Calculated properties

At the r²SCAN molecular dynamics level, the recoil ejection of Cl from the surface of surface obtained by adding 1.7 HCl units per nm² to clean Si(100) with p(2×2) dimer buckling (kick along the outward normal to the Cl atom, which has 1 Cl-Si bond to the surface and is outermost, 1.18 nm² cell at 0 K) (remark: this method missed its lab check on differences between elements' cohesive energies; from the kinematics of one elastic head-on hit from behind, so not a sputtering threshold) shows a He ion energy at which the maximum energy transfer equals the threshold recoil energy of 13.5 eV, a Ne ion energy at which the maximum energy transfer equals the threshold recoil energy of 5.34 eV, an Ar ion energy at which the maximum energy transfer equals the threshold recoil energy of 4.96 eV, a Kr ion energy at which the maximum energy transfer equals the threshold recoil energy of 5.91 eV, a Xe ion energy at which the maximum energy transfer equals the threshold recoil energy of 7.38 eV and a minimum incident electron energy to transfer the threshold recoil energy of 74.4 keV.